{"compound": "Sn3GaRh4La2", "space_group": "P-4m2", "system": "point defect V_{Sn}⁰ (5-fold site), calculated in a cell of 30 atoms", "method": "DFT (PBEsol)", "DOS within ~0.4 eV of EF [states/eV per atom]": 0.673}
{"compound": "MnRb3H5", "space_group": "I4/mcm", "system": "point defect Cr_{Mn}, substitution level 1/4", "method": "DFT (r2SCAN)", "remark": "not the ground state", "total magnetic moment per cell [μ_B]": 19, "maximum local spin moment [μ_B]": 3.679}
{"compound": "TiTaMo2", "space_group": "P4mm", "system": "(110) surface, 11.1 Å film", "method": "DFT (LDA)", "DOS within ~0.2 eV of EF [states/eV per atom]": 1.029}
{"compound": "AlPtCa (0 1 0) surface", "space_group": "Pbcm", "system": "15.1 Å slab", "method": "hybrid DFT (HSE06)", "remark": "doubtful: it includes the strain energy of another functional's geometry", "E_surf [J m⁻²]": 1.32}
{"compound": "Sn2In3AgS8", "space_group": "R3m", "method": "r²SCAN+rVV10", "remark": "doubtful: the average over energy may be far from the value at the Fermi level itself, and can even change the other way", "DOS within ~0.4 eV of EF [states/eV per atom]": 0.077}
{"compound": "IrCs2OCl5", "space_group": "Cmcm", "system": "point defect N_{O}, substitution level 1/4", "method": "hybrid DFT (HSE06)", "remark": "doubtful", "calculated largest spacing between adjacent energy levels near the Fermi level [eV]": 1.981}
{"compound": "Al3Ru2", "space_group": "I4/mmm", "system": "point defect Ta_{Ru}, substitution level 1/10", "method": "rev-vdW-DF2", "remark": "doubtful: it includes the strain energy of another functional's geometry", "substitution energy E_sub [eV]": 1.71}
{"compound": "Ga7NP2As4", "space_group": "P1", "method": "r²SCAN+D3(BJ)-ATM", "calculated largest spacing between adjacent energy levels near the Fermi level [eV]": 0.534, "calculated highest occupied to lowest unoccupied eigenvalue gap [eV]": 0.534}
{"compound": "geikielite (magnesium metatitanate)", "system": "point defect Y_{Mg}, substitution level 1/8", "method": "SevenNet-0+D3(BJ) (machine-learned potential)", "substitution energy E_sub [eV]": -1.25}
{"compound": "Ru5Nb3Ti2", "system": "film with its surfaces parallel to the (100) planes, film thickness ~13 Å, {211}-oriented with respect to the parent cubic axes, Ni in place of the outermost Ru", "method": "DFT (r2SCAN)", "E_vac − EF [eV]": 3.93}
{"compound": "Fe3N2", "space_group": "Pnma", "method": "DFT (r2SCAN)", "length of lattice vector a [Å]": 5.798, "unit-cell edge length b [Å]": 2.777, "unit-cell parameter c [Å]": 11.18, "volumetric mass density [g cm⁻³]": 7.211, "average nearest-neighbour interatomic distance [Å]": 2.023, "min. internuclear distance [Å]": 1.935}
{"compound": "AlMoTa2N2", "space_group": "P4/nmm", "system": "point defect Zn_{Al}, substitution level 1/8", "method": "DFT (r2SCAN)", "DOS within ~0.4 eV of EF [states/eV per atom]": 0.283}
{"compound": "Ag5Pt", "space_group": "P4/mmm", "system": "point defect V_{Ag}⁰ (site 2 of 3), in the platinum-rich limit, using a cell of 24 atoms", "method": "hybrid DFT (HSE06)", "remark": "doubtful: it includes the strain energy of another functional's geometry", "defect formation enthalpy ΔHf [eV]": 0.73}
{"compound": "Al5Ni2RuTi2", "space_group": "P4/mmm", "system": "point defect Si_{Al} (13-fold site), substitution level 1/20", "method": "DFT (r2SCAN)", "DOS within ~0.4 eV of EF [states/eV per atom]": 0.548}
{"compound": "InPdCoHf", "space_group": "F-43m", "system": "point defect Cu_{Pd}, substitution level 1/8", "method": "PET-OMat-S (machine-learned potential)", "substitution energy E_sub [eV]": 1.03}
{"compound": "Ag4GeSb3Te8", "space_group": "R-3m", "system": "point defect Br_{Te} (next to 3 Ag and 3 Sb), substitution level 1/16", "method": "PET-OMat-S (machine-learned potential)", "substitution energy E_sub [eV]": -0.44}
{"compound": "ZnRuSc4", "space_group": "P4/mmm", "method": "optB88-vdW", "remark": "doubtful: it includes the strain energy of another functional's geometry", "formation energy from the elements [eV/atom]": -0.37}
{"compound": "Mg2C3", "space_group": "Pnnm", "system": "Y substituting for Mg, 1 in 16", "method": "hybrid DFT (HSE06)", "calculated largest spacing between adjacent energy levels near the Fermi level [eV]": 2.056, "calculated highest occupied to lowest unoccupied eigenvalue gap [eV]": 0.000}
{"compound": "ScAlNa2TeSe3", "space_group": "C2/m", "method": "DFT (PBEsol)", "volume per atom [Å^3/atom]": 23.3}
{"compound": "Hf4CN3", "space_group": "P4/mmm", "method": "SevenNet-0 (machine-learned potential)", "bulk modulus B0 [GPa]": 249}
{"compound": "MoTa5 (1 0 0) surface", "space_group": "C2/m", "system": "14.7 Å slab", "method": "HSE12", "E_vac − EF [eV]": 3.74}
{"compound": "CoRuMoTi3", "space_group": "P4mm", "system": "point defect V_{Ru}⁰, 24-atom host supercell, chemical potentials taken from the elemental phases", "method": "r²SCAN+rVV10", "defect formation enthalpy ΔHf [eV]": 2.65}
{"compound": "UCuAs2", "space_group": "P4/nmm", "system": "(100) surface, 7.8 Å film", "method": "DFT (LDA)", "remark": "doubtful: it includes the strain energy of another functional's geometry", "E_surf [J m⁻²]": 1.47}
{"compound": "GaBaGeH (11-20) surface", "space_group": "P3m1", "system": "6.5 Å slab", "method": "HISS+SOC", "IP [eV]": 4.01}
{"compound": "Zr5HfN6", "space_group": "P-6m2", "method": "hybrid DFT (HSE06)", "DOS within ~0.4 eV of EF [states/eV per atom]": 0.190}
{"compound": "Bi4AuPd2 (10-11) surface", "space_group": "R-3m", "system": "3.9 Å slab", "method": "r²SCAN+SOC", "remark": "doubtful: it includes the strain energy of another functional's geometry", "E_surf [J m⁻²]": 0.30}
{"compound": "CoTa4Si (1 0 0) surface", "space_group": "I422", "system": "6.1 Å slab", "method": "DFT (r2SCAN)", "E_vac − EF [eV]": 3.53}
{"compound": "SnNiPt5Pd", "space_group": "Pmmm", "method": "DFT (r2SCAN)", "volumetric mass density [g cm⁻³]": 17.14, "average nearest-neighbour interatomic distance [Å]": 2.731, "length of lattice vector a [Å]": 3.913, "unit-cell edge length b [Å]": 5.541, "unit-cell parameter c [Å]": 5.626, "average nearest-neighbor distance around Pd (CN = 12) [Å]": 2.786}
{"compound": "RuIn2", "space_group": "P4/mmm", "method": "SCAN+rVV10", "DOS within ~0.4 eV of EF [states/eV per atom]": 0.442}
{"compound": "Mg2Ga2AlVS6Se2", "space_group": "Cm", "method": "hybrid DFT (HSE06)", "magnetization M [μ_B/atom]": 0.14}
{"compound": "CrTi3N4", "space_group": "Pmmm", "system": "point defect W_{Ti} (site 2 of 2), substitution level 1/12", "method": "SOGGA", "remark": "doubtful: it includes the strain energy of another functional's geometry", "substitution energy E_sub [eV]": 3.53}
{"compound": "VS2H", "space_group": "R3m", "method": "r²SCAN+rVV10", "optical transition energy (median) [eV]": 3.806}